Calculated properties

[DFT (LDA)] S2Zr [No. 137]: lowest optical-branch frequency at the BZ center (negative for an imaginary mode) = -50.31 cm^-1
[DFT (LDA)] B2NP [No. 115]: electron effective mass m* = 0.23 m_0
[r2SCAN+rVV10] Mo2S6Zr, sheet: electron work function = 6.08 eV
[DFT-PBEsol] Cl2Ni, sheet, isotropic in-plane strain of -1.2%: EA = 5.31 eV
[DFT (LDA)] BePbSTe [No. 160] (remark: doubtful): mean density of states in a window of roughly ±0.2 eV centred on EF = 0.265 states/eV per atom
[DFT-r2SCAN] ordered Fe2As0.5P0.5 [No. 11], ferromagnetic configuration: mean density of states in a window of roughly ±0.4 eV centred on EF = 0.856 states/eV per atom, spin polarisation near the Fermi level = -39.78 %, maximum spin magnetic moment on a single atom = 2.727 Bohr magnetons
[DFT-PBEsol] Al2O3 [No. 160]: lowest optical-branch frequency at the BZ center (negative for an imaginary mode) = 225.7 cm^-1, ε∞ (isotropic average) = 3.293; vs observed: Al2O3 (phase not stated): electronic permittivity = 3.1 (from n squared)
[DFT-PBEsol] ordered Hf0.5Zr0.5NbO4 [No. 115], biaxially strained by +3% in the (001) plane: theoretical electronic band gap = 0.00 eV
[DFT-PBEsol] ordered CdSe0.25S0.25Te0.5 [No. 6], biaxially strained by -1.2% in the (001) plane: atomic volume = 29.9 Å³/atom
[DFT-PBEsol] MgO2Pb [No. 38]: d_max from O to its first coordination shell = 2.192 Å
[DFT-PBE] MoS2Se2Sn [No. 187], at 6 GPa: theoretical electronic band gap = 0.00 eV
[vdW-DF-cx] SSeV [No. 156]: magnetization M = 0.25 μB per atom